## LuAu$_{2}$ (I4/mmm, no. 139), r2SCAN structure
GGA-PBEsol results
Fermi velocity averaged over the Fermi surface: 8.33 ×10⁵ m/s

## C15 NaAu$_{2}$, r2SCAN structure
r²SCAN results
Fermi velocity averaged over the Fermi surface: 10.5 ×10⁵ m/s

## ScAu$_{2}$ (I4/mmm, no. 139), r2SCAN structure
r²SCAN with spin–orbit coupling results
Fermi velocity averaged over the Fermi surface: 6.83 ×10⁵ m/s

## Li$_{2}$MgPb (Fm-3m, no. 225), r2SCAN structure
r²SCAN results
Fermi velocity averaged over the Fermi surface: 9.59 ×10⁵ m/s

## CsCl-type PdBe, r2SCAN structure
HSE results
remark: the lattice has imaginary phonons at 295 K in one or more functionals
Fermi velocity averaged over the Fermi surface: 10.0 ×10⁵ m/s

## LaPtAl (Pnma), r2SCAN structure, axes b < a < c
GGA-PBEsol results
Fermi velocity averaged over the Fermi surface: 3.78 ×10⁵ m/s

## filled skutterudite LaPt$_{4}$Ge$_{12}$, r2SCAN structure
HSE results
Fermi velocity averaged over the Fermi surface: 5.04 ×10⁵ m/s

## Li13Sn5 (P-3m1), r2SCAN structure
r²SCAN results
Fermi velocity averaged over the Fermi surface: 8.06 ×10⁵ m/s

## La$_{3}$Tl$_{5}$ (Cmcm, no. 63), r2SCAN structure, axes b < a < c
GGA-PBEsol results
Fermi velocity averaged over the Fermi surface: 3.16 ×10⁵ m/s

## La$_{3}$GaBr$_{3}$ (Pm-3m, no. 221), r2SCAN structure
LAK results
remark: without dispersion, so weakly bound layers or chains may lie too far apart
Fermi velocity averaged over the Fermi surface: 5.77 ×10⁵ m/s

## Li2Ca (Fd-3m), r2SCAN structure
r²SCAN results
Fermi velocity averaged over the Fermi surface: 7.23 ×10⁵ m/s

## YZnAl (P6$_{3}$/mmc, no. 194), r2SCAN structure
GGA-PBEsol results
Fermi velocity averaged over the Fermi surface: 5.14 ×10⁵ m/s